DFT results

Y4Ni3Rh (space group Pmm2) by r2SCAN → net moment 0.00 μB per atom
Sr2Ag2ZrS5 (space group #12) by r2SCAN → electron mass in the lightest direction 0.26 mₑ, electron mass in the heaviest direction 4.13 mₑ, electrons' distance to the next band at their edge 1.57 eV, electrons' least distance to the next band, among the states near their edge 1.39 eV, distance from the electrons' edge to the other spin's 0.00 eV, hole mass in the lightest direction 0.37 mₑ
Na5Mn3Sb2O10 (space group P1) by r2SCAN+U (remark: without LO-TO splitting) → top optical phonon 616 cm⁻¹
SnS2 (space group Fdd2) by r2SCAN → volume 32.1 Å³ per atom
BeGeAsP (space group #9) by HSE06 → calculated least direct gap 1.71 eV, density 4.21 g/cm³, energy above competing phases 4 meV/atom
NbCuAl (space group #38) by r2SCAN → phonon-limited resistivity at 300 K along the best direction 38.30 μΩ cm
BiInS3 (space group P21/m) by vdW-DF-cx → net moment 0.00 μB per atom
KAlTe2 (space group #140) by r2SCAN → electron-phonon coupling λ with 0.05 holes per atom in r2SCAN 0.339, logarithmic mean energy of the phonons that couple with 0.05 holes per atom in r2SCAN 10.2 meV, superconducting temperature by anisotropic theory with 0.05 holes per atom in r2SCAN 0.1 K, superconducting temperature with 0.05 holes per atom in r2SCAN 0.1 K
ordered Y2Se0.5S2.5 (space group #12) by r2SCAN → lattice thermal conductivity along a at 300 K by the Boltzmann equation in r2SCAN 3.44 W/(m K), lattice thermal conductivity along b at 300 K by the Boltzmann equation in r2SCAN 6.61 W/(m K), lattice thermal conductivity along c at 300 K by the Boltzmann equation in r2SCAN 1.97 W/(m K), free path beyond which half of the heat is carried at 300 K by the Boltzmann equation in r2SCAN 23.8 nm, mean lattice thermal conductivity with one isotope of each element at 300 K by the Boltzmann equation in r2SCAN 3.90 W/(m K), share of the heat-carrying phonons' scattering that is by four-phonon collisions at 300 K by the Boltzmann equation in r2SCAN 6.4 %
eta-Hf3N2 by r2SCAN → net moment 0.00 μB per atom
PbBi2Se4 (space group R-3m), wavelength: 780, thickness: 2500, diameter: 30, bias: 5, gap: HSE06, bands: semilocal, permittivity: 33.3 by a photodiode's simulation (drift-diffusion from r2SCAN+rVV10 and HSE06, with an input set by hand) (remark: with an input set by hand) → photodiode bandwidth 10.19 GHz, quantum efficiency at 780 nm 100 %, bandwidth-efficiency product 10.19 GHz, saturation current density 1369.1 A/cm²
Cu3TaTe3S (space group #160) by HSE06+D3 → net moment 0.00 μB per atom